Computed values

Compound & Symmetry & Case & Method & E$_{vac}$ − E$_{CBM}$ [eV] \\
\hline
Sc$_{4}$AlN$_{5}$ & Immm & (010) surface plane, 8.9 Å thick & RPBE & 2.8 \\